Formula  Symmetry  Case  Method  Remark  Result
YPdGe (110) surface  No. 216  film thickness 6.8 Å  r²SCAN  -  WF 3.5 eV
Li$_4$TaNb$_3$O$_{12}$  No. 146  -  optB88-vdW  doubtful: it includes the strain energy of another functional's geometry  ΔH$_{mix}$ relative to LiNbO$_3$ (R3c) and LiTaO$_3$ (R3c) 1.029 meV atom⁻¹